{"compound": "intermetallic FeNiPd4", "space_group": "Cmmm", "method": "r2SCAN meta-GGA", "real part of the dielectric function at 633 nm": -15, "imaginary part of the relative permittivity at 633 nm": 26}
{"compound": "Th3P4-type Th3Sb4", "method": "r2SCAN + SOC", "valence-band spin splitting Δv [meV]": 0.00, "spin-orbit-induced spin splitting in the conduction band [meV]": 2}
{"compound": "Ba2NiPoO6", "space_group": "C2/m", "method": "r2SCAN+U", "magnitude of the spin contribution to the nickel magnetic moment in the presence of SOC [Bohr magnetons]": 1.65}
{"compound": "intermetallic MgAg2ZnGa", "space_group": "P3m1", "method": "r2SCAN meta-GGA", "mean atomic volume [A^3/atom]": 18}